Computed values

| Crystal | Symmetry | System | Functional | Remark | Result |
|---|---|---|---|---|---|
| (11-20) Cs2AgAuTe2 surface | P-6m2, no. 187 | 7.1 Å film | DFT (PBEsol) | - | electron affinity 2.61 eV |
| (11-20) WRuB4 surface | P-6m2, no. 187 | 5.8 Å film | DFT (PBEsol) | - | DOS near EF (about ±0.2 eV) 0.454 states/eV per atom |
| NaPbIrH6 | F-43m | (110) surface, 7.8 Å film | HSE06 hybrid DFT | - | calculated Eg 2.69 eV |
| (101) FeIr3Ga2 surface | P4/mmm, no. 123 | 11.4 Å film | PBEsol+DMFT | - | calculated Eg 0.00 eV |
| Ga4N3P | I-42m, no. 121 | neutral N vacancy (VN) (site 1 of 2), 32-atom cell | r2SCAN meta-GGA | - | mean radial shift ⟨Δr⟩ of the defect's first neighbours (negative if inward) -0.019 angstrom; largest atomic shift in the host crystal 0.077 angstrom |
| (11-20) ordered Cd0.2Zn0.8Se0.8Te0.2 surface | R3m, no. 160 | 6.1 Å film | HSE06 hybrid DFT | - | ionization potential (IP) 6.10 eV |
| hexagonal tantalum heminitride | P-31m, no. 162 | Br-on-N substitution (BrN) (site 1 of 2), 1 in 9 | r2SCAN+SOC | - | substitution energy E_sub 9.26 eV |
| Ta3Ni4 | I4/mmm, no. 139 | - | r2SCAN meta-GGA | - | E_f -0.27 eV/atom |
| (001) Ti2W2C3 surface | C2/m, no. 12 | 15.4 Å film | HISS | doubtful: it includes the strain energy of another functional's geometry | γ_surf 2.98 J/m² |
| ordered In0.625Ga0.375Se0.625S0.375 | P3m1, no. 156 | P-on-S substitution (PS) (site 1 of 3), 1 in 9 | r2SCAN+D3(BJ) | - | substitution energy E_sub 1.59 eV |
| (110) ThIrBi surface | F-43m, no. 216 | 7.2 Å film | r2SCAN+SOC | - | electron affinity 3.57 eV |
| W3MoS5Te3 | Pm | neutral Te vacancy (site 2 of 3), 24-atom cell | HSE06 hybrid DFT | - | calculated maximum gap around the Fermi energy 0.258 eV; calculated highest occupied to lowest unoccupied eigenvalue gap 0.111 eV |
| Na2CdMnCl6 | R3, no. 146 | neutral native Mn interstitial (Mn_i), 30-atom cell | BLYP | doubtful | calculated maximum gap around the Fermi energy 0.500 eV |
| InAl2P3 | Cc, no. 9 | - | DFT (PBEsol) | - | E_f -0.45 eV/atom |
| K2MgH4Cr2O10 | P-1 | V substituting for Cr, 1 in 6 | DFT (PBEsol) | doubtful: the cell isn't fully relaxed | substitution energy E_sub 0.47 eV |
| Sc4IrNi2Zn | R-3m, no. 166 | neutral Zn vacancy (VZn), 32-atom cell | r2SCAN meta-GGA | - | DOS near EF (about ±0.4 eV) 0.596 states/eV per atom |